{"compound": "FeInF6", "space_group": "#163", "method": "r²SCAN+U", "minimum iron–fluorine bond distance d_min [Å]": 1.94, "minimum indium–fluorine bond distance d_min [Å]": 2.08}
{"compound": "SeS", "space_group": "P212121", "method": "r²SCAN+rVV10", "average partial charge on selenium by Bader partitioning [e]": 0.26, "average partial charge on sulfur by Bader partitioning [e]": -0.26}
{"compound": "Na2Cu2PoO6", "space_group": "#12", "method": "r²SCAN shifted to the HSE06 gap", "computed E_onset − Eg [eV]": 0.28, "energy at which direct absorption first reaches 10 per micrometre [eV]": 3.12, "direct-transition absorption coefficient α(589 nm) [per μm]": 0.00, "ideal solar conversion efficiency of a 0.5 micron thick PV cell without phonon-assisted absorption [%]": 10.6}
{"compound": "Ba2PdGe3", "space_group": "#69", "method": "DFT (r2SCAN)", "nearest-neighbour spacing d(Ge–Ge) [Å]": 2.52, "minimum palladium–germanium bond distance d_min [Å]": 2.52, "minimum barium–germanium bond distance d_min [Å]": 3.50, "minimum barium–palladium bond distance d_min [Å]": 3.50}
{"compound": "Ti3TeO8", "space_group": "#1", "method": "DFT (r2SCAN)", "r²SCAN bandgap excluding SOC [eV]": 3.69}
{"compound": "Ti3PtO", "space_group": "#63", "method": "DFT (r2SCAN)", "net magnetic moment μ [μ_B/atom]": 0.00}
{"compound": "SrPtSb", "space_group": "#187", "method": "r²SCAN+rVV10", "ratio of absorption cross-section to particle volume for a small sphere suspended in water at wavelengths of 400 to 700 nm [μm²/μm³]": 27, "ratio of absorption cross-section to particle volume for a small sphere suspended in water at wavelengths of 700 to 1350 nm [μm²/μm³]": 5.9}
{"compound": "Ba7AuSb2O2", "space_group": "I4/mmm", "method": "r²SCAN+rVV10", "magnitude of e²qQ/h at the O site [MHz]": 1.64, "O NQR frequency ν_NQR (highest line) [MHz]": 0.493}
{"compound": "Y5NpN6", "space_group": "#12", "method": "DFT (r2SCAN)", "N(EF) including spin-orbit coupling [per eV per atom]": 0.18}
{"compound": "C6H9ClINO", "space_group": "P21/c", "method": "r²SCAN+rVV10", "Bader volume averaged over C sites [Å³]": 10.5, "Bader volume averaged over H sites [Å³]": 4.3, "Bader volume averaged over O sites [Å³]": 20.2, "Bader volume averaged over N sites [Å³]": 13.1, "Bader volume averaged over I sites [Å³]": 44.6, "Bader volume averaged over Cl sites [Å³]": 33.6}
{"compound": "Y2CuGaGe2", "space_group": "#25", "method": "DFT (r2SCAN)", "average interband contribution to Im(ε) in the 800–2500 nm range": 17}
{"compound": "Pd8SbP2", "space_group": "C2/m", "method": "DFT (r2SCAN)", "Pd 4d projected DOS at the Fermi level (states/eV per Pd atom)": 0.23, "Sb 5s projected DOS at the Fermi level (states/eV per Sb atom)": 0.069, "Sb 5p projected DOS at the Fermi level (states/eV per Sb atom)": 0.35, "P 3p projected DOS at the Fermi level (states/eV per P atom)": 0.38}